First-principles data

1. Zr₂C (dizirconium carbide) (P-3m1, No. 164): DFT-LDA electronic density of states near the Fermi level (within about 0.4 eV) 0.859 states/eV per atom
2. Co₂GeMn (P4/mmm, No. 123), Si at the Ge position, 12.5% Si substitution: r2SCAN meta-GGA electronic density of states near the Fermi level (within about 0.4 eV) 0.419 states/eV per atom, spin polarization ratio near the Fermi energy 48.59 %, total spin magnetic moment of the cell 40 μ_B, largest single-site spin moment (m_max) 3.253 μ_B
3. SiTaW (Pnma, No. 62): HSE06 hybrid DFT electronic density of states near the Fermi level (within about 0.4 eV) 0.488 states/eV per atom
4. Al₄AuGa₂La (P4/mmm, No. 123), Hg at the Au position, 12.5% Hg substitution: r2SCAN+SOC (remark: doubtful) electronic density of states near the Fermi level (within about 0.4 eV) 0.277 states/eV per atom
5. FeK₃O₉Ta₂ (P-3m1, No. 164), neutral O vacancy defect (next to 1 Fe and 1 Ta), 30-atom supercell: DFT (PBEsol) electronic density of states near the Fermi level (within about 0.4 eV) 0.138 states/eV per atom, spin polarization ratio near the Fermi energy -83.41 %, total spin magnetic moment of the cell 6 μ_B, largest single-site spin moment (m_max) 2.767 μ_B
6. Ta₂W₃ (R-3m, No. 166), neutral W vacancy defect (next to 6 Ta and 2 W), 35-atom supercell: vdW-DF3-opt1 electronic density of states near the Fermi level (within about 0.4 eV) 0.552 states/eV per atom
7. Ga₃Ni₄SiY₂ (P-4m2, No. 115), neutral Y vacancy defect, 30-atom supercell: HSE06 hybrid DFT electronic density of states near the Fermi level (within about 0.4 eV) 0.463 states/eV per atom
8. MgYZn₁₁ (P1, No. 1), two dopants in close proximity: DFT (PBEsol) electronic density of states near the Fermi level (within about 0.4 eV) 0.244 states/eV per atom